First-principles data

Within r2SCAN meta-GGA, a Zn atom (bonded to 5 O; to 4 O without the defect; 3.99 Å from the defect) at an O vacancy (charge 0; the missing O was bonded to 3 In and 1 Ga; nearest metals In at 2.2 Å, Ga at 2.2 Å, In at 2.4 Å, In at 2.8 Å and In at 3.0 Å) in amorphous InGaZnO4 of low density (5.53 g/cm³) (remark: not checked against measurements; a learned potential made the glass; with the core hole its sign may differ) is found to have an initial-state Zn 1s binding energy relative to the average for zinc in the defect-free film of -0.19 eV and an initial-state chemical shift of the Zn 1s XPS binding energy from the same atom's defect-free value of -0.04 eV.